First-principles data

Q: What does LAK on r2SCAN geometries give for a Ga atom (bonded to 4 O; 3.46 Å from the defect) at an O vacancy holding two H (charge +2; as one H on metal and a hydroxyl; the missing O was bonded to 2 In and 2 Zn; nearest metals Zn at 1.9 Å, Zn at 2.0 Å, In at 2.3 Å, In at 2.7 Å and Ga at 3.5 Å) in low-density non-crystalline InGaZnO4 (mass density 5.24 g/cm³) (remark: such values missed their lab check; a learned potential made the glass)?
A: The ⁷¹Ga quadrupole coupling C_Q (eQV_zz/h) is 16.7 MHz.